DFT results

single O atom on the Ru(0001) surface bearing 1.9 MeC(NMe)2 per nm², 1.59 nm² cell, Me-amd: N,N'-dimethylacetamidinate
functional: rev-vdW-DF2
shortest bond from adsorbate O to surface Ru: 1.99 Å